{"formula": "K2AsS3", "sg": "C2/m", "xc": "r²SCAN+rVV10 shifted to the HSE06 gap", "optical absorption edge at 1 μm⁻¹ (direct transitions only) [eV]": 3.10, "theoretical onset–gap separation (E_onset − E_gap) [eV]": 0.07, "optical absorption edge at 10 μm⁻¹ (direct transitions only) [eV]": 3.25, "α_dir(589 nm) [per μm]": 0.00, "ideal solar cell efficiency for a 0.5 μm thick absorber with direct absorption only [%]": 3.2}
{"formula": "RbHg3F7", "sg": "C2/m", "xc": "r²SCAN shifted to the HSE06 gap", "optical absorption edge at 1 μm⁻¹ (direct transitions only) [eV]": 3.62, "theoretical onset–gap separation (E_onset − E_gap) [eV]": 0.66, "optical absorption edge at 10 μm⁻¹ (direct transitions only) [eV]": 4.80, "α_dir(589 nm) [per μm]": 0.00, "ideal solar cell efficiency for a 0.5 μm thick absorber with direct absorption only [%]": 1.4}
{"formula": "AlCrO2Cl2", "sg": "Pmm2", "xc": "r²SCAN+U+rVV10 shifted to the HSE06 gap", "optical absorption edge at 1 μm⁻¹ (direct transitions only) [eV]": 3.99, "theoretical onset–gap separation (E_onset − E_gap) [eV]": 0.03, "optical absorption edge at 10 μm⁻¹ (direct transitions only) [eV]": 4.31, "α_dir(589 nm) [per μm]": 0.00, "ideal solar cell efficiency for a 0.5 μm thick absorber with direct absorption only [%]": 0.0}
{"formula": "ZnBeSe2", "sg": "Pmn21", "xc": "r²SCAN shifted to the HSE06 gap", "optical absorption edge at 1 μm⁻¹ (direct transitions only) [eV]": 3.59, "theoretical onset–gap separation (E_onset − E_gap) [eV]": 0.16, "optical absorption edge at 10 μm⁻¹ (direct transitions only) [eV]": 4.63, "α_dir(589 nm) [per μm]": 0.00, "ideal solar cell efficiency for a 0.5 μm thick absorber with direct absorption only [%]": 1.0}
{"formula": "TlHPO3", "sg": "P21/c", "xc": "r²SCAN shifted to the HSE06 gap", "optical absorption edge at 1 μm⁻¹ (direct transitions only) [eV]": 4.51, "theoretical onset–gap separation (E_onset − E_gap) [eV]": 0.02, "optical absorption edge at 10 μm⁻¹ (direct transitions only) [eV]": 5.43, "α_dir(589 nm) [per μm]": 0.00, "ideal solar cell efficiency for a 0.5 μm thick absorber with direct absorption only [%]": 0.0}
{"formula": "CsPrSiO4", "sg": "P21/m", "xc": "r²SCAN shifted to the HSE06 gap", "remark": "4f levels left out", "optical absorption edge at 1 μm⁻¹ (direct transitions only) [eV]": 6.39, "theoretical onset–gap separation (E_onset − E_gap) [eV]": 0.15, "optical absorption edge at 10 μm⁻¹ (direct transitions only) [eV]": 7.24, "α_dir(589 nm) [per μm]": 0.00, "ideal solar cell efficiency for a 0.5 μm thick absorber with direct absorption only [%]": 0.0}
{"formula": "Ag3SbCl2F6", "sg": "C2/m", "xc": "r²SCAN shifted to the HSE06 gap", "optical absorption edge at 1 μm⁻¹ (direct transitions only) [eV]": 3.77, "theoretical onset–gap separation (E_onset − E_gap) [eV]": 0.81, "optical absorption edge at 10 μm⁻¹ (direct transitions only) [eV]": 4.48, "α_dir(589 nm) [per μm]": 0.00, "ideal solar cell efficiency for a 0.5 μm thick absorber with direct absorption only [%]": 0.9}
{"formula": "Na2MgH4", "sg": "I41/acd", "xc": "r²SCAN shifted to the HSE06 gap", "optical absorption edge at 1 μm⁻¹ (direct transitions only) [eV]": 4.94, "theoretical onset–gap separation (E_onset − E_gap) [eV]": 0.40, "optical absorption edge at 10 μm⁻¹ (direct transitions only) [eV]": 5.61, "α_dir(589 nm) [per μm]": 0.00, "ideal solar cell efficiency for a 0.5 μm thick absorber with direct absorption only [%]": 0.0}
{"formula": "Ba2AtBrF2", "sg": "P4mm", "xc": "r²SCAN+rVV10 shifted to the HSE06 gap", "optical absorption edge at 1 μm⁻¹ (direct transitions only) [eV]": 5.18, "theoretical onset–gap separation (E_onset − E_gap) [eV]": 0.13, "optical absorption edge at 10 μm⁻¹ (direct transitions only) [eV]": 5.87, "α_dir(589 nm) [per μm]": 0.00, "ideal solar cell efficiency for a 0.5 μm thick absorber with direct absorption only [%]": 0.0}
{"formula": "CaCdBr4", "sg": "C2/m", "xc": "r²SCAN+rVV10 shifted to the HSE06 gap", "optical absorption edge at 1 μm⁻¹ (direct transitions only) [eV]": 4.35, "theoretical onset–gap separation (E_onset − E_gap) [eV]": 0.12, "optical absorption edge at 10 μm⁻¹ (direct transitions only) [eV]": 5.11, "α_dir(589 nm) [per μm]": 0.00, "ideal solar cell efficiency for a 0.5 μm thick absorber with direct absorption only [%]": 0.0}
{"formula": "LiFe(SO4)2", "sg": "P21", "xc": "r²SCAN+U shifted to the HSE06 gap", "optical absorption edge at 1 μm⁻¹ (direct transitions only) [eV]": 3.59, "theoretical onset–gap separation (E_onset − E_gap) [eV]": 0.09, "optical absorption edge at 10 μm⁻¹ (direct transitions only) [eV]": 3.68, "α_dir(589 nm) [per μm]": 0.00, "ideal solar cell efficiency for a 0.5 μm thick absorber with direct absorption only [%]": 1.0}
{"formula": "CsRh2F7", "sg": "C2/c", "xc": "r²SCAN shifted to the HSE06 gap", "optical absorption edge at 1 μm⁻¹ (direct transitions only) [eV]": 3.25, "theoretical onset–gap separation (E_onset − E_gap) [eV]": 0.07, "optical absorption edge at 10 μm⁻¹ (direct transitions only) [eV]": 4.03, "α_dir(589 nm) [per μm]": 0.00, "ideal solar cell efficiency for a 0.5 μm thick absorber with direct absorption only [%]": 2.4}
{"formula": "LiNiF4", "sg": "P21/c", "xc": "r²SCAN+U shifted to the HSE06 gap", "optical absorption edge at 1 μm⁻¹ (direct transitions only) [eV]": 3.18, "theoretical onset–gap separation (E_onset − E_gap) [eV]": 0.13, "optical absorption edge at 10 μm⁻¹ (direct transitions only) [eV]": 3.23, "α_dir(589 nm) [per μm]": 0.00, "ideal solar cell efficiency for a 0.5 μm thick absorber with direct absorption only [%]": 2.8}
{"formula": "CeHBr2", "sg": "R3m", "xc": "r²SCAN+rVV10 shifted to the HSE06 gap", "optical absorption edge at 1 μm⁻¹ (direct transitions only) [eV]": 4.25, "theoretical onset–gap separation (E_onset − E_gap) [eV]": 0.08, "optical absorption edge at 10 μm⁻¹ (direct transitions only) [eV]": 6.85, "α_dir(589 nm) [per μm]": 0.00, "ideal solar cell efficiency for a 0.5 μm thick absorber with direct absorption only [%]": 0.0}
{"formula": "USnF6", "sg": "P2/c", "xc": "r²SCAN+rVV10 shifted to the HSE06 gap", "optical absorption edge at 1 μm⁻¹ (direct transitions only) [eV]": 3.73, "theoretical onset–gap separation (E_onset − E_gap) [eV]": 0.41, "optical absorption edge at 10 μm⁻¹ (direct transitions only) [eV]": 5.80, "α_dir(589 nm) [per μm]": 0.00, "ideal solar cell efficiency for a 0.5 μm thick absorber with direct absorption only [%]": 1.0}
{"formula": "BaNb2O6", "sg": "C2/m", "xc": "r²SCAN shifted to the HSE06 gap", "optical absorption edge at 1 μm⁻¹ (direct transitions only) [eV]": 5.46, "theoretical onset–gap separation (E_onset − E_gap) [eV]": 0.46, "optical absorption edge at 10 μm⁻¹ (direct transitions only) [eV]": 5.91, "α_dir(589 nm) [per μm]": 0.00, "ideal solar cell efficiency for a 0.5 μm thick absorber with direct absorption only [%]": 0.0}
{"formula": "C14H14Br2N4Pb", "sg": "P2/c", "xc": "r²SCAN+rVV10 shifted to the HSE06 gap", "optical absorption edge at 1 μm⁻¹ (direct transitions only) [eV]": 2.97, "theoretical onset–gap separation (E_onset − E_gap) [eV]": 0.04, "optical absorption edge at 10 μm⁻¹ (direct transitions only) [eV]": 3.66, "α_dir(589 nm) [per μm]": 0.00, "ideal solar cell efficiency for a 0.5 μm thick absorber with direct absorption only [%]": 3.7}
{"formula": "C3H5NS2", "sg": "P-1", "xc": "r²SCAN+rVV10 shifted to the HSE06 gap", "optical absorption edge at 1 μm⁻¹ (direct transitions only) [eV]": 3.93, "theoretical onset–gap separation (E_onset − E_gap) [eV]": 0.10, "optical absorption edge at 10 μm⁻¹ (direct transitions only) [eV]": 4.25, "α_dir(589 nm) [per μm]": 0.00, "ideal solar cell efficiency for a 0.5 μm thick absorber with direct absorption only [%]": 0.1}
{"formula": "C12H28O4P2Se4", "sg": "P-1", "xc": "r²SCAN+rVV10 shifted to the HSE06 gap", "optical absorption edge at 1 μm⁻¹ (direct transitions only) [eV]": 3.56, "theoretical onset–gap separation (E_onset − E_gap) [eV]": 0.23, "optical absorption edge at 10 μm⁻¹ (direct transitions only) [eV]": 3.58, "α_dir(589 nm) [per μm]": 0.00, "ideal solar cell efficiency for a 0.5 μm thick absorber with direct absorption only [%]": 1.1}
{"formula": "Cs2PoOF4", "sg": "Cmcm", "xc": "r²SCAN shifted to the HSE06 gap+SOC", "optical absorption edge at 1 μm⁻¹ (direct transitions only) [eV]": 5.72, "theoretical onset–gap separation (E_onset − E_gap) [eV]": 0.00, "optical absorption edge at 10 μm⁻¹ (direct transitions only) [eV]": 5.88, "α_dir(589 nm) [per μm]": 0.00, "ideal solar cell efficiency for a 0.5 μm thick absorber with direct absorption only [%]": 0.0}
{"formula": "Rb3CaV2F9", "sg": "P-3m1", "xc": "r²SCAN+U shifted to the HSE06 gap", "optical absorption edge at 1 μm⁻¹ (direct transitions only) [eV]": 5.61, "theoretical onset–gap separation (E_onset − E_gap) [eV]": 1.83, "optical absorption edge at 10 μm⁻¹ (direct transitions only) [eV]": 5.70, "α_dir(589 nm) [per μm]": 0.00, "ideal solar cell efficiency for a 0.5 μm thick absorber with direct absorption only [%]": 0.0}
{"formula": "BiCd4O(BO3)3", "sg": "Cm", "xc": "r²SCAN shifted to the HSE06 gap+SOC", "optical absorption edge at 1 μm⁻¹ (direct transitions only) [eV]": 3.91, "theoretical onset–gap separation (E_onset − E_gap) [eV]": 0.46, "optical absorption edge at 10 μm⁻¹ (direct transitions only) [eV]": 4.04, "α_dir(589 nm) [per μm]": 0.00, "ideal solar cell efficiency for a 0.5 μm thick absorber with direct absorption only [%]": 0.1}
{"formula": "Na2SrV2O7", "sg": "R32", "xc": "r²SCAN shifted to the HSE06 gap", "optical absorption edge at 1 μm⁻¹ (direct transitions only) [eV]": 5.19, "theoretical onset–gap separation (E_onset − E_gap) [eV]": 0.02, "optical absorption edge at 10 μm⁻¹ (direct transitions only) [eV]": 5.19, "α_dir(589 nm) [per μm]": 0.00, "ideal solar cell efficiency for a 0.5 μm thick absorber with direct absorption only [%]": 0.0}
{"formula": "BaZn2Ti2O7", "sg": "Imm2", "xc": "r²SCAN shifted to the HSE06 gap", "optical absorption edge at 1 μm⁻¹ (direct transitions only) [eV]": 4.64, "theoretical onset–gap separation (E_onset − E_gap) [eV]": 0.58, "optical absorption edge at 10 μm⁻¹ (direct transitions only) [eV]": 4.73, "α_dir(589 nm) [per μm]": 0.00, "ideal solar cell efficiency for a 0.5 μm thick absorber with direct absorption only [%]": 0.0}